Simulation summary

Formula, Space group, Case, Functional, Remark, Result
TaZrC2, C2/m, -, PET-MAD-S 1.6 (machine-learned potential), -, enthalpy of formation -0.91 eV per atom
VNbO5, P4/nmm, +0.75% uniaxial deformation along [100], r2SCAN+rVV10, doubtful, electron band mass 1.55 m0